{"compound": "amorphous SiO₂ with 4.1×10¹⁴ OH/cm²", "system": "reaction C3H9OSi* + H* → C3H10OSi at a full inhibitor layer of hexamethyldisilazane (bound by SiMe3(NHSiMe3) + H* → SiC3H9* + SiC3H11N; 2.8 per nm²), 1.45 nm² supercell", "method": "transition-state theory on rev-vdW-DF2//r²SCAN+rVV10", "remark": "r2SCAN+rVV10 missed its lab check on layers' densities and losses; one patch of a glass that a learned potential made; the slab has a lower form; with estimated vibrations", "EA (Arrhenius) for volatile product desorption at 250 °C [eV]": 0.51, "log10 of the first-order rate constant for desorption of the gaseous product in s⁻¹ at 250 °C": 12.5}